DFT results

ZrTe2I2 (C2/m) was studied in r²SCAN+rVV10, where its computed E_gap equals 0.75 eV. trigonal Cu2 Nd1 O4 Y1 (P-3m1, no. 164) was studied in r2SCAN (remark: 4f levels left out), where its computed E_gap equals 2.87 eV. monoclinic Cs3 O6 Rb2 U1 (C2/m, no. 12) was studied in HSE06, where its computed E_gap equals 0.80 eV. Within HSE06, orthorhombic Nb1 Pt6 Rh5 (Immm, no. 71) is found to have a computed E_gap of 0.00 eV. Within GW (G₀W₀@r²SCAN), trigonal Ag1 Sc1 Te2 (P-3m1, no. 164) is found to have a computed E_gap of 1.05 eV. Within HSE06, orthorhombic Br2 S2 Sc1 Y1 (Pmm2, no. 25) is found to have a computed E_gap of 3.23 eV. Within r2SCAN, LaYMg14 (P-6m2) is found to have a computed E_gap of 0.00 eV. Within HSE06, Cs2FeVS4 (Fddd) is found to have a computed E_gap of 1.96 eV.